DFT results

Compound; System; Theory; Remark; Attacked-La Bader charge [e]; q_Bader(leaving O) [e]; q_Bader(O of the molecule) [e]; q_Bader(transferred H) [e]
vitreous La₂O₃; reaction La-O + H2O → La-OH + H-O of one molecule with one La-O bond, activated complex, typical 2.34 Å La–O bond, attacked La bonded to 7 O, the O that leaves bonded to 4 La at 96°, 102° and 102° to the bond; r2SCAN+rVV10; "a learned potential made the glass; other bonds change too; the attacked bond doesn't fully break"; 2.09; -1.39; -1.33; 0.62